Simulation summary

## atomic Cl adsorbed on Al-terminated Al3Ta(110) precovered with 8.6 C per nm², 1.4 nm² cell
rev-vdW-DF2 results
remark: the surface itself rearranges; the layer rearranges into a lower form than its reference; the layer has a lower arrangement that the search missed; may include a further rebuilding of the surface
work function shift upon adsorption: -0.08 eV
highest harmonic wavenumber of the adsorbate: 260 cm-1